Calculated properties

transition-state theory on rev-vdW-DF2//r²SCAN+rVV10 run on amorphous SiO2 with 4.1 OH/nm², Mo(CO)6 adsorbed on a full inhibitor layer of butyltrihydroxysilane (bound by Si(nBu)(OH)3 + H* → SiC4H11O2* + H2O; 2.8 per nm²), 1.45 nm² cell (remark: not checked against measurements; one patch of a glass that a learned potential made; the slab has a lower form; with estimated vibrations) finished: Arrhenius activation energy of molecular desorption at 250 °C = 0.47 eV, base-10 logarithm of the rate constant for desorption of the intact molecule in s⁻¹ at 150 °C = 10.8, base-10 logarithm of the rate constant for desorption of the intact molecule in s⁻¹ at 250 °C = 11.9, base-10 logarithm of the rate constant for desorption of the intact molecule in s⁻¹ at 350 °C = 12.6